First-principles data

ZrRuFeSn [F-43m, No. 216]; DFT (r2SCAN); shear modulus (Hill average) 110.1 GPa; Young's modulus (Hill average) 278.1 GPa; elastic constant C11 342.1 GPa; elastic constant C12 122.4 GPa; elastic constant C44 110.2 GPa
CaGeAs2O8 [C2/m, No. 12]; DFT (PBEsol); shear modulus (Hill average) 48.92 GPa; Young's modulus (Hill average) 119.4 GPa; Poisson's ratio (Hill average) 0.221; longitudinal speed of sound in a polycrystal 5.623 km/s; transverse speed of sound in a polycrystal 3.367 km/s
Cd4SSe2Te [I-42m, No. 121]; PET-OMat-S (machine-learned potential); shear modulus (Hill average) 14.91 GPa; Young's modulus (Hill average) 40.20 GPa; elastic constant C11 55.80 GPa; elastic constant C12 38.50 GPa; elastic constant C13 38.41 GPa; elastic constant C33 55.19 GPa
K2SiBr6 [I4/m, No. 87]; DFT (PBEsol); shear modulus (Hill average) 4.93 GPa; Young's modulus (Hill average) 13.19 GPa; elastic constant C11 23.78 GPa; elastic constant C12 5.01 GPa; elastic constant C13 11.41 GPa
ZnHg3S2Se2 [Fmm2, No. 42]; PET-OMat-S (machine-learned potential); shear modulus (Hill average) 17.91 GPa; Young's modulus (Hill average) 47.83 GPa; Poisson's ratio (Hill average) 0.336; longitudinal speed of sound in a polycrystal 3.248 km/s; transverse speed of sound in a polycrystal 1.616 km/s; elastic Debye temperature 180.2 K
Mn6RuPd [Pm-3, No. 200]; MACE-MPA-0 (machine-learned potential) (remark: not the ground state); shear modulus (Hill average) 38.17 GPa; Young's modulus (Hill average) 101.3 GPa; elastic constant C11 225.2 GPa; elastic constant C12 34.29 GPa; elastic constant C44 18.37 GPa; Poisson's ratio (Hill average) 0.328
Mg3Zn3Se2Te4 [P3m1, No. 156]; MACE-MPA-0 (machine-learned potential); shear modulus (Hill average) 17.28 GPa; Young's modulus (Hill average) 45.75 GPa; elastic constant C11 69.61 GPa; elastic constant C12 34.76 GPa; elastic constant C13 27.19 GPa; elastic constant C33 72.89 GPa
TlInBiH [P3m1, No. 156]; rev-vdW-DF2; shear modulus (Hill average) 15.95 GPa; Young's modulus (Hill average) 39.45 GPa; elastic constant C11 63.44 GPa; elastic constant C12 22.35 GPa; elastic constant C13 16.27 GPa
Cd2BiSbO6 [R-3]; MACE-MPA-0 (machine-learned potential); shear modulus (Hill average) 52.02 GPa; Young's modulus (Hill average) 135.8 GPa; elastic constant C11 225.7 GPa; elastic constant C12 108.9 GPa; elastic constant C13 71.75 GPa; elastic constant C33 136.7 GPa
ZnGeO3 [R32, No. 155]; rigid-ion Morse (force field); shear modulus (Hill average) 95.07 GPa; Young's modulus (Hill average) 245.9 GPa; elastic constant C11 330.8 GPa; elastic constant C12 143.0 GPa; elastic constant C13 107.2 GPa; elastic constant C33 412.9 GPa
ZrTiFe2Ir2Ga2 [I-4]; PET-OMat-S (machine-learned potential); shear modulus (Hill average) 74.85 GPa; Young's modulus (Hill average) 200.3 GPa; highest zone-centre vibration of the computed cell 318.8 cm⁻¹; energy relative to the P-4m2 order with 100% unlike pairs 72.61 meV/atom; Poisson's ratio (Hill average) 0.338; longitudinal speed of sound in a polycrystal 5.221 km/s
CuSn2Sb3 [Cc, No. 9]; PET-OMat-S (machine-learned potential); shear modulus (Hill average) 16.67 GPa; Young's modulus (Hill average) 44.15 GPa; Poisson's ratio (Hill average) 0.324; longitudinal speed of sound in a polycrystal 3.376 km/s; transverse speed of sound in a polycrystal 1.721 km/s; elastic Debye temperature 179.4 K
Sc4GaC2Bi [P-6m2], on the lattice of Sc4GaC2Sb; PET-OMat-S (machine-learned potential); shear modulus (Hill average) 62.11 GPa; Young's modulus (Hill average) 153.3 GPa; elastic constant C11 196.7 GPa; elastic constant C12 69.48 GPa; elastic constant C13 36.82 GPa; elastic constant C33 189.0 GPa
TlMgBiI6 [P312, No. 149]; MACE-MPA-0 (machine-learned potential); shear modulus (Hill average) 4.59 GPa; Young's modulus (Hill average) 12.11 GPa; elastic constant C11 23.02 GPa; elastic constant C12 11.36 GPa; elastic constant C13 7.24 GPa; elastic constant C33 11.43 GPa
Sc3InO [Pm-3m, No. 221]; MACE-MPA-0 (machine-learned potential); shear modulus (Hill average) 60.65 GPa; Young's modulus (Hill average) 149.4 GPa; elastic constant C11 153.5 GPa; elastic constant C12 62.60 GPa; elastic constant C44 73.56 GPa; Poisson's ratio (Hill average) 0.232
Ta3Cr5 [P4/mmm, No. 123]; MACE-MPA-0 (machine-learned potential); shear modulus (Hill average) 83.15 GPa; Young's modulus (Hill average) 223.0 GPa; elastic constant C11 418.4 GPa; elastic constant C12 142.4 GPa; elastic constant C13 155.7 GPa; elastic constant C33 365.3 GPa
MnTiF6 [R-3, No. 148]; MACE-MPA-0 (machine-learned potential); shear modulus (Hill average) 17.74 GPa; Young's modulus (Hill average) 44.89 GPa; elastic constant C11 55.03 GPa; elastic constant C12 9.37 GPa; elastic constant C13 25.75 GPa; elastic constant C33 60.77 GPa
SrLaZnNbO6 [P1, No. 1]; MACE-MPA-0 (machine-learned potential); shear modulus (Hill average) 49.17 GPa; Young's modulus (Hill average) 131.0 GPa; Poisson's ratio (Hill average) 0.332; longitudinal speed of sound in a polycrystal 5.710 km/s; transverse speed of sound in a polycrystal 2.863 km/s; elastic Debye temperature 403.4 K
Hf6Sb2As [P-62m, No. 189]; PET-OMat-S (machine-learned potential); shear modulus (Hill average) 46.81 GPa; Young's modulus (Hill average) 124.6 GPa; elastic constant C11 175.5 GPa; elastic constant C12 92.70 GPa; elastic constant C13 103.3 GPa; elastic constant C33 157.0 GPa
Cs2FeSe2 [Ibam, No. 72]; DFT (PBEsol); shear modulus (Hill average) 7.32 GPa; Young's modulus (Hill average) 19.50 GPa; largest spin moment on one atom 3.235 μB; Poisson's ratio (Hill average) 0.333; longitudinal speed of sound in a polycrystal 2.489 km/s; transverse speed of sound in a polycrystal 1.246 km/s
Mo2SnGe [R3m]; PET-OMat-S (machine-learned potential); shear modulus (Hill average) 52.03 GPa; Young's modulus (Hill average) 140.2 GPa; elastic constant C11 184.8 GPa; elastic constant C12 102.8 GPa; elastic constant C13 148.2 GPa; elastic constant C33 288.2 GPa
ScRh [P4/mmm]; PET-OMat-S (machine-learned potential); shear modulus (Hill average) 66.39 GPa; Young's modulus (Hill average) 171.2 GPa; Poisson's ratio (Hill average) 0.289; longitudinal speed of sound in a polycrystal 5.546 km/s; transverse speed of sound in a polycrystal 3.022 km/s; elastic Debye temperature 391.1 K [measured: ScRh (CsCl type, Pm-3m): Debye temperature 409 K (calorimetric, extrapolated to 0 K)]
Ru5Au [P4/mmm, No. 123], lattice parameters set to Pt5Au values; PET-OMat-S (machine-learned potential); shear modulus (Hill average) 81.17 GPa; Young's modulus (Hill average) 206.7 GPa; elastic constant C11 325.0 GPa; elastic constant C12 77.74 GPa; elastic constant C13 95.11 GPa; elastic constant C33 204.1 GPa
AgCd5 [I4/mcm, No. 140]; PET-MAD-S 1.6 (machine-learned potential) (remark: doubtful: the cell is unstable against strain in DFT); shear modulus (Hill average) 9.71 GPa; Young's modulus (Hill average) 27.56 GPa; elastic constant C11 61.34 GPa; elastic constant C12 58.21 GPa; elastic constant C13 43.23 GPa; elastic constant C33 111.0 GPa
Fe5Co3Ni6 [Cm, No. 8]; EAM (force field); shear modulus (Hill average) 52.68 GPa; Young's modulus (Hill average) 141.2 GPa; Poisson's ratio (Hill average) 0.340; longitudinal speed of sound in a polycrystal 5.040 km/s; transverse speed of sound in a polycrystal 2.483 km/s; elastic Debye temperature 370.8 K
TlZnSbBr6 [P312, No. 149], lattice parameters set to TlCdSbBr6 values; PET-OMAD-S (machine-learned potential); shear modulus (Hill average) 5.37 GPa; Young's modulus (Hill average) 14.22 GPa; elastic constant C11 28.95 GPa; elastic constant C12 16.43 GPa; elastic constant C13 8.61 GPa; elastic constant C33 12.38 GPa
Al5BNP3As2 [Pm, No. 6]; PET-OMAD-S (machine-learned potential); shear modulus (Hill average) 47.67 GPa; Young's modulus (Hill average) 121.9 GPa; Poisson's ratio (Hill average) 0.278; longitudinal speed of sound in a polycrystal 6.988 km/s; transverse speed of sound in a polycrystal 3.874 km/s; elastic Debye temperature 494.5 K
AgHg2InSe4 [Ama2, No. 40]; PET-MAD-S 1.6 (machine-learned potential); shear modulus (Hill average) 11.46 GPa; Young's modulus (Hill average) 31.78 GPa; highest zone-centre vibration of the computed cell 211.8 cm⁻¹; energy relative to the I-42m order 6.040 meV/atom; Poisson's ratio (Hill average) 0.387; longitudinal speed of sound in a polycrystal 3.032 km/s
Ti2Ag2ZnF14 [C2/m, No. 12]; SevenNet-l3i5 (machine-learned potential); shear modulus (Hill average) 26.20 GPa; Young's modulus (Hill average) 70.31 GPa; Poisson's ratio (Hill average) 0.342; longitudinal speed of sound in a polycrystal 5.208 km/s; transverse speed of sound in a polycrystal 2.554 km/s; elastic Debye temperature 354.4 K
BaRuSbO6 [P312, No. 149]; SevenNet-0 (machine-learned potential); shear modulus (Hill average) 30.06 GPa; Young's modulus (Hill average) 80.48 GPa; elastic constant C11 152.1 GPa; elastic constant C12 86.03 GPa; elastic constant C13 52.02 GPa; elastic constant C33 97.96 GPa
ScInSe2 [P-3m1]; DFT (PBEsol); shear modulus (Hill average) 21.99 GPa; Young's modulus (Hill average) 56.97 GPa; elastic constant C11 76.27 GPa; elastic constant C12 26.90 GPa; elastic constant C13 29.80 GPa; elastic constant C33 94.12 GPa
CrAs2 [Pnnm, No. 58]; PET-OMat-S (machine-learned potential) (remark: not the ground state); shear modulus (Hill average) 66.08 GPa; Young's modulus (Hill average) 165.2 GPa; energy relative to the C2/m structure 26.42 meV/atom; Poisson's ratio (Hill average) 0.250; longitudinal speed of sound in a polycrystal 5.570 km/s; transverse speed of sound in a polycrystal 3.215 km/s